Computed values

* Cu4SiS5 (#82): DFT (r2SCAN) photon-energy span of the optically clear window above the lowest-lying plasmon mode 0.00 eV, bandwidth of hyperbolic dispersion 0.00 eV, CIELAB chroma C*_ab 18, lightness in CIE L*a*b* colour space 37, CIELAB red–green component -15, CIE 1976 colour parameter b* -9
* Hf2SrN3 (#164): DFT (r2SCAN) photon-energy span of the optically clear window above the lowest-lying plasmon mode 0.00 eV, bandwidth of hyperbolic dispersion 0.00 eV, CIELAB chroma C*_ab 38, lightness in CIE L*a*b* colour space 37, CIELAB red–green component 35, CIE 1976 colour parameter b* -16
* Sn4S5 (#87): r²SCAN+rVV10 photon-energy span of the optically clear window above the lowest-lying plasmon mode 0.00 eV, bandwidth of hyperbolic dispersion 0.00 eV, CIELAB chroma C*_ab 9, lightness in CIE L*a*b* colour space 69, CIELAB red–green component -5, CIE 1976 colour parameter b* -8
* Ge4O7F (Imm2): DFT (r2SCAN) photon-energy span of the optically clear window above the lowest-lying plasmon mode 3.93 eV, bandwidth of hyperbolic dispersion 0.00 eV, CIELAB chroma C*_ab 14, lightness in CIE L*a*b* colour space 19, CIELAB red–green component 8, CIE 1976 colour parameter b* -12